Computed values

a mean-field microkinetic model on rev-vdW-DF2 (worse than guessing on published processes) predicts that thermal ALD of Mo on Mo(111) from MoO2Cl2, then B2H6 (doses: 10 Pa for 2 s then 100 Pa for 10 s, with 5 s purges) (remark: this model missed its lab check; a real surface may go on oxidising; saturation is unsure, as dense layers rebuild the surface; no growth of Mo, with solid B favoured; that may be false, as this functional puts deposition too far uphill) has a net Mo atom uptake per ALD cycle at 400 °C of 0.00 atoms/nm². a mean-field microkinetic model on rev-vdW-DF2 (worse than guessing on published processes) predicts that thermal ALD of MoSi2 on Si-terminated hexagonal MoSi2(10-11) from Mo(N(CH3)2)4, then Si2H6 (doses: 10 Pa for 2 s then 100 Pa for 10 s, with 5 s purges) (remark: this model missed its lab check; growth from the precursor alone may be false; the model has no sink for the precursor's carbon, so any that stays limits growth; saturation is unsure, as dense layers rebuild the surface; unlimited, CVD-like growth from an endless supply of gas, off the film's composition, with solid Mo2C favoured) has a net Mo atom uptake per ALD cycle at 200 °C of 2900 atoms/nm², a net Si atom uptake per ALD cycle at 200 °C of 2000 atoms/nm², a net Mo atom uptake per ALD cycle at 300 °C of 110000 atoms/nm² and a net Si atom uptake per ALD cycle at 300 °C of 27000 atoms/nm². a mean-field microkinetic model on optB88-vdW//rev-vdW-DF2 (worse than guessing on published processes) gives a thermal MoI4–NH3–H2 ABC ALD cycle for Mo2N on the Mo/N-terminated (001) face of β-Mo2N (doses: 10 Pa for 2 s then 100 Pa for 10 s then 100 Pa for 10 s, with 5 s purges) (remark: this model missed its lab check; the model lacks some of a nitride's states, so a lack of growth may be false; growth from the precursor alone may be false; saturation is unsure, as dense layers rebuild the surface; self-limited growth, off the film's composition; the amount may depend on the film's assumed reach) a net Mo atom uptake per ALD cycle at 400 °C of 29 atoms/nm² and a net N atom uptake per ALD cycle at 400 °C of 29 atoms/nm². a mean-field microkinetic model on r2SCAN+rVV10//rev-vdW-DF2 (worse than guessing on published processes) gives the thermal ALD cycle MoO2Cl2 → purge → SiH3N(CH3)2 → purge for Mo5Si3 on the Si-terminated (110) surface of Mo5Si3 (doses: 10 Pa for 2 s then 100 Pa for 10 s, with 5 s purges) (remark: this model missed its lab check; some by-products' volatility is assumed; saturation is unsure, as dense layers rebuild the surface; no growth of Mo5Si3, with solid SiO2 favoured; that may be false, as this functional puts deposition too far uphill) a net Mo atom uptake per ALD cycle at 100 °C of 0.00 atoms/nm², a net Si atom uptake per ALD cycle at 100 °C of 0.00 atoms/nm², a net Mo atom uptake per ALD cycle at 300 °C of 0.00 atoms/nm², a net Si atom uptake per ALD cycle at 300 °C of 0.00 atoms/nm², a net Mo atom uptake per ALD cycle at 400 °C of 0.00 atoms/nm² and a net Si atom uptake per ALD cycle at 400 °C of 0.00 atoms/nm². a mean-field microkinetic model on r2SCAN+rVV10//rev-vdW-DF2 (worse than guessing on published processes) predicts that the thermal ALD cycle Mo(C6H6)2 → purge → SiH2Cl2 → purge for Mo3Si on the Si-terminated (110) surface of Mo3Si (doses: 10 Pa for 2 s then 100 Pa for 10 s, with 5 s purges) (remark: this model missed its lab check; the model has no sink for the precursor's carbon, so any that stays limits growth; some by-products' volatility is assumed; no growth of Mo3Si, with solid SiC favoured; that may be false, as this functional puts deposition too far uphill; the lack of growth may be false, as a ligand can't leave in the model) has a net Mo atom uptake per ALD cycle at 200 °C of 0.00 atoms/nm² and a net Si atom uptake per ALD cycle at 200 °C of 0.00 atoms/nm².